{"formula": "(10-14) CoCl2", "case": "top Co atom (originally bonded to 5 Cl) carrying 2 PEt3, 1.49 nm² supercell", "xc": "r²SCAN+rVV10", "remark": "another spin state is close in energy; crowded by its periodic images", "q_Bader(Co) [e]": 0.96, "Q_Bader(ligands, total) [e]": 0.46, "outward atomic displacement of Co [Å]": 1.92, "shortest Co-surface bond distance, d_min [Å]": 2.27, "no. of Co-surface bonds left": 2}